Computed values

r²SCAN run on MnRh2Al3 (P4/mmm) finished: ratio of absorption cross-section to particle volume for a small sphere suspended in water at wavelengths of 400 to 700 nm = 18 μm²/μm³, ratio of absorption cross-section to particle volume for a small sphere suspended in water at wavelengths of 700 to 1350 nm = 6.4 μm²/μm³
r2SCAN+rVV10 run on C13H10N4S (C2/c) finished: number of electrons in occupied 3p states per S atom = 4.5, occupied S 3p band centre relative to the VBM = -1.10 eV
r²SCAN run on Hf6AuBi2 (No. 189) finished: cell volume per atom = 22.2 Å³/atom
r2SCAN+rVV10 run on La5InSe8 (No. 82) finished: second-order elastic constant C16 = 6.3 GPa
r²SCAN run on Mg3IrZn2 (P2/m) finished: zinc electric field gradient (Vzz) = 1.30 ×10²¹ V/m², η of the EFG at Zn = 0.43, size of the Zn NMR quadrupolar coupling CQ = 3.83 MHz, position of the highest-frequency peak in the zinc NQR spectrum = 1.11 MHz
HSE06 run on Fe2O3 (Ia-3) finished: calculated band gap = 3.09 eV; vs observed: band gap = 1.9 eV (β)
HSE06 run on NaLiIn2Te4 (I-4) finished: calculated band gap = 2.22 eV
r2SCAN+rVV10 run on Ba3La2UP6 (C2/m) finished: calculated min. direct gap = 0.76 eV, calculated band gap with SOC = 0.67 eV